Simulation summary

We ran r2SCAN+rVV10//rev-vdW-DF2 on the reaction MoOCl4* → MoCl4* + O* on Mo(321) precovered with 7.2 CO per nm² (1.11 nm² cell) (remark: the same calculation in rev-vdW-DF2 missed its lab check on clean surfaces' barriers; the saddle has no imaginary mode on a rigid slab; the layer rearranges into a higher form than its reference, and a lower one may exist; any barrier to entering the layer is left out; further bonds break past the saddle) and found that its transition-state energy referenced to the vapor-phase reactant is -4.64 eV.

When CH3CH(CH3)OH(a) → CH3C(CH3)OH(a) + H(a) on Ru(0001) precovered with 1.3 hexafluoroacetylacetonato ligands/nm² (1.59 nm² cell, hfac: hexafluoroacetylacetonate) is calculated with RPBE//rev-vdW-DF2 (remark: any barrier to entering the layer is left out), the transition-state energy referenced to the vapor-phase reactant is 1.00 eV.